the reaction MoOBr4* → MoOBr3* + Br* on Si-terminated Mo5Si3(110) | optB88-vdW//rev-vdW-DF2 (remark: the same calculation in rev-vdW-DF2 missed its lab check) | activation barrier from the adsorbed reactant 0.08 eV | energy of the transition state relative to the gas-phase reactant -3.68 eV
SiMe3Cl adsorbed on GaN(0001), with three F for every four top Ga atoms, 0.95 intact molecules per nm² | rev-vdW-DF2//r2SCAN+rVV10 (remark: not checked against measurements; the slab has an unscreened polarization field; at best metastable, as a reacted form is lower in r2SCAN+rVV10; a bond of the surface opens) | adsorption energy (negative if bound) -1.06 eV
baddeleyite-type HfO2, Al_{Hf}–V_{O}, oxygen site having 4 hafnium neighbours, mean distance 2.20 Å, excess of spin-up over spin-down worth 0 μB at charge -1 and 1 μB at charge -2 | HSE06 (remark: the pair isn't bound at some charges) | transition level above valence band (-1/-2) 5.61 eV | transition level below conduction band (-1/-2) 0.11 eV
the reaction Mo(C6H6)2* → Mo(cyclo[CCHCHCHCHCH])(C6H6)* + H* on Mo/Si-terminated tetragonal MoSi2(110) | RPBE//rev-vdW-DF2 | energy of the transition state relative to the gas-phase reactant 0.91 eV
Ir(111) surface step (CH3)2NNH2(a) → CH3N(CH2)NH2(a) + H(a) (1.9 MeCp/nm² preadsorbed), lateral cell area: 1.61 nm² | optB88-vdW//rev-vdW-DF2 (remark: the same calculation in rev-vdW-DF2 missed its lab check on clean surfaces' barriers; any barrier to entering the layer is left out) | energy of the transition state relative to the gas-phase reactant -0.51 eV
HfZrO4 (Pc), Al on Zr's site next to W on Hf's site, polar orthorhombic phase, Hf and Zr in alternate (001) planes, charge 0, spin 1/2, about C1 symmetry, nucleus: Hf with 7 O at 2.06 to 2.30 Å, 3.44 Å from the atom with the most spin | HSE06 (remark: hardly checked against measurements for such a metal; the isotropic part lacks core polarization) | isotropic ¹⁷⁷Hf hyperfine coupling a 16.5 MHz | axial ¹⁷⁷Hf hyperfine coupling b (A∥ = a + 2b) 0.90 MHz
RuTi (Pm-3m), Sc migration by the vacancy mechanism, starting from Sc on Ru's site and a vacancy of Ru, whose lowest pair has Sc moved to Ti's site | r2SCAN (remark: not checked against measurements; a structure wasn't relaxed in its final electronic state; an upper bound; activation energies built on it missed their lab check) | migration barrier (in all three dimensions) 4.44 eV | top of the highest hop in which the guest moves (above the lowest guest-vacancy pair) 2.78 eV
β-Si3N4(10-10) surface with NH2 and NH densities of 4.5 and 4.5 per nm², after 6.0 HCl per nm² were adsorbed, removal of one surface atom as NH3(g), A = 1.32 nm² per surface cell | r2SCAN+rVV10 (remark: not checked against measurements; an upper bound) | removal energy (at the easiest site found, with any ligands taken from the surface) 1.23 eV